Simulation summary

- Sc2TiAlO [P4/mmm]: r2SCAN net magnetic moment 0.00 μB per atom